AlBN2 [P3m1], neutral H interstitial (H_i), biaxial ε_∥ = -1% on (0001), 36 atoms/cell by PBE0@PBE → calculated energy of the lowest unoccupied state relative to the highest occupied state 2.409 eV, total spin magnetic moment of the cell 1 Bohr magnetons, largest on-site spin moment 0.125 Bohr magnetons
Al2CO [Ima2] by vdW-DF2 → calculated energy of the lowest unoccupied state relative to the highest occupied state 0.033 eV
half-Heusler NiScSb, neutral Ni-site vacancy (V_Ni), calculated in a cell of 24 atoms by HSE06 → calculated energy of the lowest unoccupied state relative to the highest occupied state 0.077 eV
Al4InSb5 [Imm2], substitutional Ge on the Al site (Ge_Al) (site 1 of 2), 25% Ge doping by LDA → calculated energy of the lowest unoccupied state relative to the highest occupied state 0.000 eV
CdMg2O3 [C2/m], substitutional P on the O site (P_O) (next to 2 Cd and 4 Mg), 16.7% P doping by PBE → calculated energy of the lowest unoccupied state relative to the highest occupied state 0.000 eV
GeSi2 [C2/m], neutral Ge-site vacancy (V_Ge), calculated in a cell of 36 atoms by optB86b-vdW → calculated energy of the lowest unoccupied state relative to the highest occupied state 0.000 eV
B3 AlP, neutral P antisite on the Al site (P_Al), calculated in a cell of 54 atoms by PBEsol → calculated energy of the lowest unoccupied state relative to the highest occupied state 0.000 eV
Ge11Si [P3m1], neutral Ge-site vacancy (V_Ge) (site 4 of 11), calculated in a cell of 36 atoms by PBEsol → calculated energy of the lowest unoccupied state relative to the highest occupied state 0.000 eV
GaIn7As8 [Pm], substitutional Sn on the In site (Sn_In) (site 1 of 7), 7.14% Sn doping by PBEsol+D3(BJ) → calculated energy of the lowest unoccupied state relative to the highest occupied state 0.000 eV
CuPt-ordered InGaAs2 [R3m], neutral In-on-Ga antisite, 28-atom cell by MS2 → calculated energy of the lowest unoccupied state relative to the highest occupied state 0.125 eV
SnPb2Se3 [P-3m1], neutral Li interstitial (Li_i), calculated in a cell of 24 atoms by PBE → calculated energy of the lowest unoccupied state relative to the highest occupied state 0.000 eV
AlInPSb [Pmm2], substitutional Cd on the Al site (Cd_Al), substitution level 1/8 by PBE+D3 → calculated energy of the lowest unoccupied state relative to the highest occupied state 0.000 eV
LaY2AlO6 [R3], N substituting for O (next to 1 Al, 1 La and 2 Y), 16.7% N by PBE0@PBE → calculated energy of the lowest unoccupied state relative to the highest occupied state 2.905 eV, total spin magnetic moment of the cell 1 Bohr magnetons, largest on-site spin moment 0.254 Bohr magnetons
TiSnS3Se [P3m1], neutral Se-on-S antisite (site 1 of 6), 36-atom cell by r2SCAN+D3(BJ) → calculated energy of the lowest unoccupied state relative to the highest occupied state 0.055 eV
SiC [I-4m2], neutral Si-site vacancy (V_Si), biaxial ε_∥ = +1% on (001), 32 atoms/cell by HSE06+D3(BJ) → calculated energy of the lowest unoccupied state relative to the highest occupied state 0.000 eV, total spin magnetic moment of the cell 2 Bohr magnetons, largest on-site spin moment 0.237 Bohr magnetons
cubic Laves phase PbAu2 by PBEsol → calculated energy of the lowest unoccupied state relative to the highest occupied state 0.000 eV
In6P3As2Sb [P1] by LDA → calculated energy of the lowest unoccupied state relative to the highest occupied state 0.000 eV
HfSSe [P3m1], neutral Se-site vacancy (V_Se) (site 2 of 3), calculated in a cell of 36 atoms by LDA → calculated energy of the lowest unoccupied state relative to the highest occupied state 0.000 eV
NaSi2 [P4_132], neutral Na antisite on the Si site (Na_Si), calculated in a cell of 24 atoms by AM05 → calculated energy of the lowest unoccupied state relative to the highest occupied state 0.000 eV
SnSiGe2 [P-4m2] by WC → calculated energy of the lowest unoccupied state relative to the highest occupied state 0.039 eV
GeSb2S2Te2 [R3m], neutral Sb vacancy (site 1 of 2), 28-atom cell by rev-vdW-DF2 → calculated energy of the lowest unoccupied state relative to the highest occupied state 0.000 eV
HgCdSeTe [P3m1], substitutional In on the Cd site (In_Cd), substitution level 1/9 by PBE → calculated energy of the lowest unoccupied state relative to the highest occupied state 0.000 eV
HgCdSTe [P3m1], neutral Te-site vacancy (V_Te), calculated in a cell of 36 atoms by PBEsol → calculated energy of the lowest unoccupied state relative to the highest occupied state 0.017 eV
BP [P6_3/mmc], neutral B-site vacancy (V_B), calculated in a cell of 48 atoms by HSE06 → calculated energy of the lowest unoccupied state relative to the highest occupied state 0.044 eV, total spin magnetic moment of the cell 3 Bohr magnetons, largest on-site spin moment 0.339 Bohr magnetons
BiSb3SeTe5 [Cm], neutral Bi-on-Sb antisite (site 3 of 3), 30-atom cell by HSEsol → calculated energy of the lowest unoccupied state relative to the highest occupied state 0.179 eV
VTiHf2O8 [Pm] by PBEsol0 → calculated energy of the lowest unoccupied state relative to the highest occupied state 3.455 eV, largest on-site spin moment 0.731 Bohr magnetons
Mg4STe3 [P3m1], substitutional Se on the Te site (Se_Te) (site 3 of 3), substitution level 1/12 by HSE06@PBE → calculated energy of the lowest unoccupied state relative to the highest occupied state 2.558 eV
Hg2Cd3Te5 [Cm], substitutional As on the Te site (As_Te) (site 4 of 5), substitution level 1/15 by PBE → calculated energy of the lowest unoccupied state relative to the highest occupied state 0.000 eV
Hg3STe2 [P3m1], substitutional vanadium on the Hg site (next to 4 Te), substitution level 1/12 by PBE (remark: doubtful: the moment doesn't fit the electron count, so bands are partly filled on this k-mesh) → calculated energy of the lowest unoccupied state relative to the highest occupied state 0.000 eV
In5Ga2AlSb8 [Amm2], neutral In-on-Sb antisite (next to 2 Ga and 2 In), 32-atom cell by r2SCAN+D3(BJ)-ATM → calculated energy of the lowest unoccupied state relative to the highest occupied state 0.000 eV
rhombohedral GeTe, substitutional Ga on the Ge site (Ga_Ge), substitution level 1/16 by r2SCAN → calculated energy of the lowest unoccupied state relative to the highest occupied state 0.000 eV
Cs3As5O9 [P31m], neutral As vacancy (site 2 of 2), 34-atom cell by HSE06@PBE → calculated energy of the lowest unoccupied state relative to the highest occupied state 2.105 eV, total spin magnetic moment of the cell 1 Bohr magnetons, largest on-site spin moment 0.339 Bohr magnetons